PBEsol+U predicts that CrO6Sr2Ta [P4/mcc, tetragonal] (remark: not the ground state) has a net spin moment of 0.3 μ_B/atom.
HSE06 predicts that Al4Fe7Sn [P-3m1, trigonal] has a net spin moment of 1.5 μ_B/atom.
MS2 predicts that MnGeN2 [P63/mmc] has a net spin moment of 0.7 μ_B/atom.
PBEsol predicts that GdSn3 [P4/mmm, tetragonal] (-0.5% uniaxial strain along [110]) has a net spin moment of 0.0 μ_B/atom.
HSE03 gives RuTi2O6 [P312] (+1.5% biaxial strain in the (0001) plane) a net spin moment of 0.2 μ_B/atom.
PBEsol predicts that double perovskite strontium nickel tungstate [I4/m, tetragonal] (+2% uniaxial strain along [001]) has a net spin moment of 0.2 μ_B/atom.
PBEsol+U predicts that wolframite-type manganese(II) molybdate [P2/c, monoclinic] (-0.75% biaxial strain in the (001) plane) has a net spin moment of 0.8 μ_B/atom.
MGGAC gives CuFeO3Pb2S [P4/nmm, tetragonal] a net spin moment of 0.6 μ_B/atom.
LDA gives CdMnOS [Pmmn] (spins parallel) a net spin moment of 0.8 μ_B/atom.
r2SCAN predicts that Co8TiV3 [P-4m2, tetragonal] has a net spin moment of 1.3 μ_B/atom.
HSE06 gives AlCoNb [P63/mmc, hexagonal] (on the lattice of NbRuCo) (remark: doubtful: the cells may be in different spin or electronic states, so their differences needn't come from the stated change) a net spin moment of 0.5 μ_B/atom.
OFR2 gives TiOsFeAl [F-43m] (+1.2% biaxial strain in the (001) plane) a net spin moment of 0.2 μ_B/atom.
r2SCAN predicts that CoFe14Pt [I4/mmm, tetragonal] has a net spin moment of 2.4 μ_B/atom.
rVV10 predicts that CoSbV [F-43m, cubic] (spins parallel) has a net spin moment of 0.3 μ_B/atom. In the lab, CoSbV (C1b, F-43m) shows a saturation moment per atom of 0.06 μB (annealed at 850 C, weak itinerant ferromagnet, static magnetization).
r2SCAN predicts that CoFePt [P63/mmc, hexagonal] (at 1.5 GPa) has a net spin moment of 1.7 μ_B/atom.
LDA predicts that O6ScTiY2 [R-3, rhombohedral] has a net spin moment of 0.1 μ_B/atom.
r2SCAN+SOC predicts that L12 Fe3Ga [Pm-3m, cubic] (-2.25% uniaxial strain along [111], other dimensions held) has a net spin moment of 1.8 μ_B/atom.
AM05 predicts that AgBa2CoN2 [Pmmm, orthorhombic] has a net spin moment of 0.0 μ_B/atom.
rVV10 predicts that C14H16Cu2N8S4 [P-1, triclinic] (at 0.5 GPa) has a net spin moment of 0.0 μ_B/atom.
HSE06 predicts that CoNb [R-3m, rhombohedral] has a net spin moment of 0.9 μ_B/atom.
PBEsol predicts that MnPd3Co3Pt [P4mm] (on the lattice of MnFe3Co3Pt) has a net spin moment of 1.1 μ_B/atom.
LDA+SOC predicts that manganese monogermanide [P6/mmm, hexagonal] (spins ferromagnetic) has a net spin moment of 0.9 μ_B/atom. Experiment gives MnGe (B20, P213) a saturation moment per atom of 0.95 μB (in a saturating field, 5 K, approximate; field-induced technical saturation above about 13 T, helimagnet, magnetization curves).
PBEsol gives Co3FeV2 [C2, monoclinic] (+4.5% biaxial strain in the (001) plane, other dimensions held) a net spin moment of 0.6 μ_B/atom.
HSE06 gives Co3PtNi2 [P2/m] (+2.25% uniaxial strain along [010], other dimensions held) a net spin moment of 1.4 μ_B/atom.